At the DFT (LDA) level, intermetallic TaIr in Cmmm (lattice parameters set to VIr values) shows a density of states within about 0.2 eV of the Fermi level of 0.633 states/eV per atom and a mean Fermi velocity of 4.331 10⁵ m/s.